crystal & symmetry & theory & formation energy from the elements [eV/atom] \\
\hline
Ni3PdGeSi3 & Pm & PET-OMat-S (machine-learned potential) & -0.42 \\